Compound	Space group	Method	me* (DOS) [m₀]	Conduction band effective density of states Nc at room temperature [per cm³]	Energy separation to the next conduction band [eV]	Hole effective mass [m₀]	Hole density-of-states effective mass [m₀]	300 K effective density of valence-band states NV [per cm³]
tetragonal yttrium oxyiodide	P4/nmm	r2SCAN+rVV10	5.9	3.6e+20	0.00	0.70	3.7	1.8e+20